Computed values

Within VASP (PBEsol), BP (dopant: Be, doping density: 10^20.37/cm³, growth: 1100 °C at anion share 0.6) is found to have a log₁₀ of the valence-band hole concentration in cm⁻³ of 20.37, an acceptor ionization energy of 0.0710 eV, a log10 dopant solubility [cm^-3] of 19.40 and a supersaturation of the dopant of 0.518 eV. Within VASP (PBEsol with hybrid band edges), Ge, doped with 10^19 cm⁻³ Ga, grown at 600 °C is found to have a log₁₀ of the valence-band hole concentration in cm⁻³ of 19.00 and a supersaturation of the dopant of -0.612 eV.